Simulation summary

orthorhombic sodium carbide (NaC) in #71 by r2SCAN => formation energy 0.05 eV/atom; vs experiment: Na2C2 (I41/acd): formation enthalpy = 17.2 kJ/mol